Task: estimate the PET-OMat-S (machine-learned potential) result for Sc₂AlTl (Fm3̄m).
Answer: formation energy -0.29 eV/atom

Task: estimate the LDA result for AgHg₂InSe₄ (I4̄2m) (-1% biaxial strain in the (001) plane).
Answer: volume 27.0 Å³/atom

Q: What does SCAN give for NaFeO6Br (P312) (remark: doubtful: it includes the strain energy of another functional's geometry)?
A: The formation energy is -0.70 eV/atom.

Q: What does HSE06 give for LaY₃Pd₄O₁₀ (Pm) (+2.4% biaxial strain in the (001) plane)?
A: The calculated band gap is 2.72 eV.

Q: What does PBEsol+SOC give for VFeCoSn (F4̄3m)?
A: The net magnetic moment is 0.50 μB/atom.

Q: What does HSEsol give for NbMoS₃Se (P3m1) (-1.5% uniaxial strain along [11-20])?
A: The density of states within about 0.2 eV of the Fermi level is 0.371 states/eV per atom.

Q: What does r2SCAN give for spinel copper(II) gallate?
A: The density is 6.156 g/cm³, the mean distance to the nearest neighbour is 1.975 Å, the lattice constant a is 8.321 Å and the mean distance from the Cu site to its 4 nearest neighbours is 1.969 Å.
In the lab, CuGa2O4 (Fd-3m) shows a density of 6.17 g/cm³ (spinel, X-ray density) and a = 8.31 Å (spinel).

Q: What does PBEsol give for K2Mg2PAs (P4mm)?
A: The bulk modulus is 31 GPa.

Task: estimate the HSE06 result for ZnTl₂Se₄ (P4̄2m).
Answer: formation energy -0.41 eV/atom

Task: estimate the LDA result for HfSnSe₂Te₂ (C2/m) (+1% biaxial strain in the (100) plane).
Answer: density of states within about 0.2 eV of the Fermi level 0.466 states/eV per atom

Task: estimate the rev-vdW-DF2 result for Sr₃CdS₄ (Pm3̄m).
Answer: lowest optical phonon at the zone centre (negative if imaginary) -65.82 cm⁻¹

Q: What does PBEsol give for Co3NiCu2Sn2 (Fmmm)?
A: The formation energy is 0.02 eV/atom.